r2SCAN+rVV10 run on Pm-3m ZrRh3(110) on C2/m ZnV2O6(001) finished: smallest cross-interface atomic separation = 2.09 Å, interface dipole = -0.751 eV
r2SCAN+rVV10 run on P42/mnm IrO2(100) on R-3c Ga2O3(10-11) finished: smallest cross-interface atomic separation = 1.84 Å, interface dipole = -0.126 eV